Simulation summary

compound, symmetry, system, theory, excess of the least direct gap over the band gap in PBE-1/2 on F 2p [eV]
Rb2SiF6, Fm-3m, shells: F 2p, PBE-1/2 on F 2p, 0.00